Computed values

1. zinc-blende GaP (space group #216), substitutional Hf on the Ga site (Hf<sub>Ga</sub>), overall spin moment 1 μB when the defect charge is 0, 2 μB when it is -1: DFT-r2SCAN (remark: such energies were too low in their lab check) E<sub>em</sub>^vert (e⁻ capture, initial q = 0) 0.05 eV, E<sub>opt</sub> (vertical), electron photoionization to the conduction band from charge -1 0.18 eV, vertical photoluminescence energy for hole capture at charge -1 1.67 eV, optical ionization energy (vertical) for hole detrapping from charge 0 1.79 eV
2. zinc-blende GaAs (space group F-43m), C on As's site next to a vacancy of As, net spin 1 μB at charge +1 and 0 μB at charge 0: DD-r2SCAN (remark: one charge is never the lowest (negative U); such values missed their lab check) E<sub>em</sub>^vert (e⁻ capture, initial q = +1) 0.57 eV, optical ionization energy (vertical) for hole detrapping from charge +1 0.78 eV
3. baddeleyite-type HfO<sub>2</sub>, complex of an interstitial H atom and an O vacancy (H<sub>i</sub>–V<sub>O</sub>), O site with 3 Hf ligands, mean bond length 2.08 Å, net spin moment 0 μB when the charge is +3 and 1 μB when it is +2: DFT-HSE06 (remark: one charge is never the lowest (negative U); the pair isn't bound at some charges; such energies were too low in their lab check) E<sub>em</sub>^vert (e⁻ capture, initial q = +3) 0.92 eV, E<sub>opt</sub> (vertical), electron photoionization to the conduction band from charge +2 3.45 eV
4. bixbyite In<sub>2</sub>O<sub>3</sub> (space group #206), substitutional Re on the In site (Re<sub>In</sub>), In site with 6 O ligands, mean bond length 2.19 Å, net spin moment 0 μB when the charge is +4 and 1 μB when it is +3: DD-r2SCAN (remark: such values missed their lab check) E<sub>em</sub>^vert (e⁻ capture, initial q = +4) 1.69 eV, E<sub>opt</sub> (vertical), electron photoionization to the conduction band from charge +3 3.37 eV
5. rhombohedral LaAlO3 (space group R-3c), Ti on Al's site, net spin 0 μB at charge +1 and 1 μB at charge 0: DFT-HSE06 (remark: such energies were too low in their lab check) E<sub>em</sub>^vert (e⁻ capture, initial q = +1) 0.40 eV, E<sub>opt</sub> (vertical), electron photoionization to the conduction band from charge 0 2.47 eV, vertical photoluminescence energy for hole capture at charge 0 2.99 eV, optical ionization energy (vertical) for hole detrapping from charge +1 5.07 eV
6. CaF2 (space group Fm-3m), interstitial H, net spin 1 μB at charge 0 and 0 μB at charge -1: HISS (remark: one charge is never the lowest (negative U); such values missed their lab check) E<sub>em</sub>^vert (e⁻ capture, initial q = 0) 1.79 eV, E<sub>opt</sub> (vertical), electron photoionization to the conduction band from charge -1 6.19 eV, vertical photoluminescence energy for hole capture at charge -1 4.41 eV, optical ionization energy (vertical) for hole detrapping from charge 0 8.80 eV
7. 3C-SiC, substitutional Ru on the Si site (Ru<sub>Si</sub>), overall spin moment 1 μB when the defect charge is +1, 0 μB when it is 0: DFT-r2SCAN (remark: such energies were too low in their lab check) E<sub>em</sub>^vert (e⁻ capture, initial q = +1) 0.96 eV, E<sub>opt</sub> (vertical), electron photoionization to the conduction band from charge 0 1.38 eV, vertical photoluminescence energy for hole capture at charge 0 0.34 eV, optical ionization energy (vertical) for hole detrapping from charge +1 0.76 eV
8. BN (space group F-43m), C on N's site, net spin 0 μB at charge +1 and 1 μB at charge 0: HISS (remark: such values missed their lab check) E<sub>em</sub>^vert (e⁻ capture, initial q = +1) 4.76 eV, optical ionization energy (vertical) for hole detrapping from charge +1 1.89 eV